formula, symmetry, case, functional, result
tetragonal As2 Ba2 O1 Sr2, "I4/mmm, No. 139", -, hybrid DFT (HSE06), calculated energy band gap 1.21 eV
tetragonal Dy1 Ga4 V2(3 0 1), "I4/mmm, No. 139", -, DFT (r2SCAN), E_surf 1.55 J/m2
CsAsCl4, Pbcm, (010) surface, DFT (r2SCAN), E_surf 0.08 J/m2
monoclinic Ba1 O4 Ru1, "P2_1/c, No. 14", -, "PBEsol+DMFT at 600 K, paramagnetic", largest instantaneous local magnetic moment along one axis from DMFT 1.97 Bohr magnetons; maximum persistent local magnetic moment along one axis in the paramagnetic state (DMFT) 1.30 Bohr magnetons; paramagnetic DFT+DMFT gap 0.5 eV